Simulation summary

DFT-r2SCAN gives substitutional Si on the In site adjacent to substitutional Ti on the In site in bixbyite indium sesquioxide (Ia-3) (charge +2, C1 symmetry, local vibrational mode: the 2nd highest of 5 found about its light atoms, mainly a stretch of O-Si) (remark: its lab check passed, but had no case like this) a harmonic vibrational frequency shift on substituting ³⁰Si for the defect's ²⁸Si of -8.0 cm-1 and a Δω_harm (¹⁶O → ¹⁸O at an O site 1.69 Å from the defect Si) of -19.7 cm-1.
DFT-r2SCAN gives substitutional Al on the Y site adjacent to substitutional N on the O site in bixbyite yttrium(III) oxide (charge +2, C1 symmetry, local vibrational mode: the highest of 5, mainly a stretch of O-N) (remark: its lab check passed, but had no case like this) a harmonic wavenumber shift Δν for ¹⁵N-for-¹⁴N substitution at the defect's nitrogen atom of -16.4 cm-1 and a Δω_harm (¹⁶O → ¹⁸O at an O site 1.41 Å from the defect N) of -25.2 cm-1.